First-principles data

Within GW (G0W0@HSE06), BGaN2 (P3m1, trigonal) is found to have a calculated E_g^dir of 5.337 eV.